DFT results

* fluorinated (001) surface of monoclinic HfO2 with a bridging F coverage of 7.6 nm⁻², surface Hf atom (bonded to 4 O and 2 F, and to S of the adsorbate; 1.0 Å below the adsorbate-free surface's top heavy atom) beside intact adsorbed EtSH, coverage 0.95 per nm²: r2SCAN ΔSCF on r2SCAN+rVV10 geometries (remark: its lab check passed, but had no case like this; one of several forms of this termination; the surface is metastable, as it has a lower form; its calibration, in a metal, may not carry over; less sure for a transition metal in a compound) BE(Hf 4f7/2) relative to E_vac of the surface prior to adsorption (single-line experimental calibration) 22.54 eV